Simulation summary

SevenNet-l3i5 (machine-learned potential) predicts that Au2 Ta3 (space group I4/mmm, tetragonal) has a shear modulus (VRH average) of 37.59 GPa, an E_Hill of 105.5 GPa, a C11 of 222.4 GPa, a C12 of 178.5 GPa, a C13 of 160.0 GPa and a C33 of 207.5 GPa.
MACE-MPA-0+D3(BJ) (machine-learned potential) predicts that BaSrSe2O8 (space group R-3) has a shear modulus (VRH average) of 19.49 GPa, an E_Hill of 51.30 GPa, a C11 of 72.87 GPa, a C12 of 37.90 GPa, a C13 of 36.02 GPa and a C33 of 56.56 GPa.
HSE06+D3(BJ) predicts that Br2 I2 La3 O4 Y1 (space group I4mm, tetragonal) has a shear modulus (VRH average) of 30.78 GPa, an E_Hill of 75.15 GPa, a highest zone-center phonon frequency of the computed cell of 566.7 cm-1, an enthalpy of mixing ΔH_mix from the P4mm end members Y2O2BrI and La2O2BrI of 5.431 meV atom⁻¹ and a Poisson's ratio (Voigt–Reuss–Hill average) of 0.221.
PET-OMat-S (machine-learned potential) predicts that Y2ScAlO6 (space group R-3) has a shear modulus (VRH average) of 78.75 GPa, an E_Hill of 199.5 GPa, a C11 of 313.8 GPa, a C12 of 127.5 GPa, a C13 of 51.93 GPa and a C33 of 229.2 GPa.
PET-OMAD-S (machine-learned potential) gives Ag2 Ti1 Zn1 (space group I4/mmm, tetragonal) a shear modulus (VRH average) of 32.24 GPa, an E_Hill of 88.69 GPa, a C11 of 193.9 GPa, a C12 of 48.14 GPa, a C13 of 113.1 GPa and a C33 of 130.0 GPa.
SevenNet-0 (machine-learned potential) gives Nb1 Ta3 W2 (space group P4/mmm, tetragonal) a shear modulus (VRH average) of 37.63 GPa, an E_Hill of 107.2 GPa, a C11 of 291.0 GPa, a C12 of 216.5 GPa, a C13 of 211.5 GPa and a C33 of 285.9 GPa.
PBEsol gives Al3 Cr1 Ga1 (space group R-3m, rhombohedral) a shear modulus (VRH average) of 70.62 GPa, an E_Hill of 169.9 GPa, a highest zone-center phonon frequency of the computed cell of 429.1 cm-1, a Poisson's ratio (Voigt–Reuss–Hill average) of 0.203, a longitudinal sound speed in the polycrystalline material of 7.075 km s⁻¹ and a polycrystalline transverse sound velocity of 4.318 km s⁻¹.
SevenNet-0 (machine-learned potential) gives Ca1 La7 Zn2 (space group Amm2, orthorhombic) a shear modulus (VRH average) of 5.39 GPa, an E_Hill of 15.14 GPa, a highest zone-center phonon frequency of the computed cell of 101.8 cm-1, an enthalpy of mixing ΔH_mix from the I4/mmm end members Ca4Zn and La4Zn of 22.75 meV atom⁻¹, a Poisson's ratio (Voigt–Reuss–Hill average) of 0.405 and a longitudinal sound speed in the polycrystalline material of 2.429 km s⁻¹.
AM05 predicts that Ag2 F2 Pb2 Se1 Te1 (space group P4mm, tetragonal) has a shear modulus (VRH average) of 24.08 GPa, an E_Hill of 64.32 GPa, a C11 of 105.5 GPa, a C12 of 55.79 GPa and a C13 of 54.12 GPa.
PET-MAD-S 1.6 (machine-learned potential) predicts that Mo4 Nb2 W3 (space group P-3m1, trigonal) has a shear modulus (VRH average) of 97.79 GPa, an E_Hill of 250.1 GPa, a C11 of 316.6 GPa, a C12 of 119.4 GPa, a C13 of 128.7 GPa and a C33 of 306.1 GPa.
PBEsol predicts that Cl1 K2 Na1 O1 (space group P4/mbm, tetragonal) has a shear modulus (VRH average) of 15.61 GPa, an E_Hill of 38.66 GPa, a C11 of 41.85 GPa, a C12 of 19.59 GPa and a C13 of 9.87 GPa.
PET-OMat-S (machine-learned potential) gives C1 N2 Nb2 Ti1 (space group Amm2, orthorhombic) a shear modulus (VRH average) of 165.9 GPa, an E_Hill of 411.7 GPa, a Poisson's ratio (Voigt–Reuss–Hill average) of 0.241, a longitudinal sound speed in the polycrystalline material of 8.364 km s⁻¹, a polycrystalline transverse sound velocity of 4.886 km s⁻¹ and a θ_D from elastic constants of 727.6 K.